Computed values

Crystal & Space group & Case & Theory & Remark & Result & lab value \\
\hline
Cd2Ag3 & Immm & -4.5% axial strain in the [001] direction & r²SCAN & - & density of states within about 0.2 eV of the Fermi level 0.268 states/eV per atom; energy relative to the unstrained cell 10.17 meV/atom; uniaxial stress, positive in tension -4.160 GPa & - \\
PbZnSe2 & Cm & - & WC & - & calculated smallest direct gap 1.370 eV & - \\
YRhSi & P4/nmm & - & optPBE-vdW & - & density of states within about 0.2 eV of the Fermi level 0.682 states/eV per atom & - \\
Zr2PtPdSi2 & Pmn21 & - & GGA-PBEsol & without LO-TO splitting & highest zone-center phonon frequency 374 cm⁻¹ & - \\
FeIn2 & Fmmm & - & vdW-DF-cx & not the ground state & density of states within about 0.4 eV of the Fermi level 0.732 states/eV per atom; largest spin moment on one atom 1.846 μB & - \\
HfTi2SiC4 & P3m1 & - & GGA-PBEsol & - & mean electron effective mass 0.60 electron masses & - \\
ZrTi2N3 & P-6m2 & - & PET-OMAD-S (machine-learned potential) & - & shear modulus (Hill average) 140.2 GPa; Young's modulus (Hill average) 352.8 GPa; elastic constant C11 454.5 GPa; elastic constant C12 154.8 GPa; elastic constant C13 115.7 GPa; elastic constant C33 506.2 GPa & - \\
rutile-type zirconia & - & pressurized to 2 GPa & GGA-PBEsol & - & lowest optical phonon at the zone centre (negative if imaginary) 100.5 cm⁻¹; mean lattice thermal conductivity at 300 K 17.69 W/(m K); lattice thermal conductivity across the c axis at 300 K 15.77 W/(m K); lattice thermal conductivity along the c axis at 300 K 21.53 W/(m K); mean lattice thermal conductivity at 300 K with a single isotope of each element 17.93 W/(m K) & ZrO2 (cubic, Fm-3m) at ambient pressure: thermal conductivity 2.09 W/(m K) (ceramic, approximate); ZrO2 (phase not stated) at ambient pressure: thermal conductivity 2 W/(m K) (273 to 1473 K), thermal conductivity 2 W/(m K) (typical value) \\